First-principles data

P-site S (site 3 of 7) in Al2 Ga1 In4 P7 (Imm2) (sublattice concentration 1/14) was studied in r²SCAN+D4, where its energy of substitution equals 0.38 eV. Within SevenNet-l3i5 (machine-learned potential), Sn-site Mo in chalcopyrite ZnSnAs₂ (sublattice concentration 1/8) is found to have an energy of substitution of 1.12 eV. Cd-site In in Cd1 I4 Pb1 (C2/m) (sublattice concentration 1/6) was studied in rVV10, where its energy of substitution equals 0.43 eV. O-site N (site 5 of 5) in Li4 O5 Te1 (P-1) (sublattice concentration 1/20) was studied in PBEsol, where its energy of substitution equals 5.16 eV. Within HSE06, F substituting for B in AlB2-type MgB2 (P6/mmm) (1 in 48) is found to have an energy of substitution of -1.69 eV. Within PET-OMat-S (machine-learned potential), K-site Ba (8-fold site) in K3 Nb1 O8 (I-42m) (sublattice concentration 1/12) is found to have an energy of substitution of -2.14 eV. Ga substituting for In (site 1 of 2) in In3AlP4 (I-42m) (1 in 12) was studied in HSE06 (remark: doubtful: it includes the strain energy of another functional's geometry), where its energy of substitution equals -0.27 eV. Within optB86b-vdW, Al-site Be in Al1 As2 Ga3 P2 (P-4m2) (sublattice concentration 1/4) (remark: doubtful: it includes the strain energy of another functional's geometry) is found to have an energy of substitution of 1.10 eV. Bi substituting for Ta in ZnTa2O6 (P42/mnm) (1 in 8) was studied in BEEF-vdW (remark: doubtful: it includes the strain energy of another functional's geometry), where its energy of substitution equals 7.54 eV. Within rVV10, Se-site Te (site 3 of 4) in Se2 Si1 (P2₁/c) (sublattice concentration 1/32) is found to have an energy of substitution of 0.64 eV. Within PBEsol, Si-site Al (site 1 of 4) in C3 Si2 Ti1 (Cm) (sublattice concentration 1/16) (remark: doubtful: the cell isn't fully relaxed) is found to have an energy of substitution of 1.54 eV. Ca-site Zr (12-fold site) in Ca3 Ga9 Zn2 (C2/m) (sublattice concentration 1/6) was studied in r²SCAN+SOC (remark: doubtful: it includes the strain energy of another functional's geometry), where its energy of substitution equals 0.69 eV. Ru substituting for Fe in FeSi2 (P4/mmm) (1 in 8) was studied in MACE-MPA-0 (machine-learned potential), where its energy of substitution equals 0.05 eV. Ba-site Rb in cubic BaNbO₃ (sublattice concentration 1/8) was studied in r2SCAN (remark: doubtful), where its energy of substitution equals 1.28 eV. Hg-site Al in Cd1 Hg1 Te4 Zn2 (Cm) (sublattice concentration 1/4) was studied in PET-OMAD-S (machine-learned potential), where its energy of substitution equals -0.34 eV. Within PBEsol, Re substituting for Ta in A15 Ta3Au (Pm-3n) (1 in 24) is found to have an energy of substitution of 0.15 eV. Ge-site Sb in Bi2 Ge2 Mg1 Pt7 (Fmmm) (sublattice concentration 1/4) was studied in MACE-MPA-0 (machine-learned potential), where its energy of substitution equals -0.09 eV. Within r²SCAN+D4, Te-site As (next to 2 Ga and 1 In) in Ga2 In4 Se3 Te3 (Cm) (sublattice concentration 1/9) is found to have an energy of substitution of 1.04 eV. Li substituting for Na in NaYP2O7 (P21) (1 in 4) was studied in PBEsol, where its energy of substitution equals 0.02 eV. Within r²SCAN+rVV10, P-site Sb in Cs1 H2 O2 P1 (Pnma) (sublattice concentration 1/8) is found to have an energy of substitution of 4.24 eV. Within WC, S-site P (site 2 of 3) in Cd3 S3 Te4 Zn4 (R3m) (sublattice concentration 1/9) (remark: doubtful: it includes the strain energy of another functional's geometry) is found to have an energy of substitution of 1.66 eV. Within PBEsol, Co substituting for Ni (next to 1 Pt and 7 Si) in PtNi3Si5 (P3m1) (1 in 12) is found to have an energy of substitution of -0.20 eV. Within HSE06, In-site Tl (3-fold site) in In2 S1 (R-3m) (sublattice concentration 1/16) (remark: doubtful: it includes the strain energy of another functional's geometry) is found to have an energy of substitution of 0.10 eV. Within PBEsol, Te-site N in Al1 Cu2 Se2 Te1 (Cm) (sublattice concentration 1/6) is found to have an energy of substitution of 0.87 eV.